{"compound": "In-Ga-O in the amorphous phase (In:Ga at. ratio 1:1)", "system": "Ga atom (neighbours O at 1.82, 1.89 and 1.93 Å; H at 1.56 Å; nearest metal Ga at 2.88 Å; 1.56 Å from the defect) at an O vacancy with one H 3.0 Å away (charge +1; as H on metal; the missing O was bonded to 2 In and 2 Ga; the metals nearest to the vacant site are In at 2.2 Å, Ga at 2.4 Å, Ga at 2.4 Å, In at 2.8 Å and Ga at 3.4 Å)", "method": "HSE06 ΔSCF on r²SCAN geometries", "remark": "not checked against measurements; a learned potential made the glass; without the cell's charged background, about 0.2 eV higher per unit of positive charge", "core-level Ga 2p binding-energy shift (relative to its element's mean in the defect-free film) [eV]": -0.15}